r²SCAN+rVV10 predicts that a C atom (in C10H25HfN2O; bonded to 3 H and N; C-N 1.45 Å) of the adsorbed product of the step O-Hf(NEtMe)3* + tBuOH → O-Hf(NEtMe)2(OtBu)* + HNEtMe (earlier: Hf(NEtMe)4 binds at O-H and loses NEtMe as HNEtMe) on α-cristobalite SiO2 (101) with silanol number α_OH = 4.9 nm⁻² (single silanols) (coverage 0.61 per nm²) (remark: the product may have lower forms) has a minimum bond distance r_min(C–H) of 1.09 angstrom, a longest C-H bond distance of 1.10 angstrom and a vertical position with respect to the top non-H surface atom prior to adsorption of 2.8 angstrom.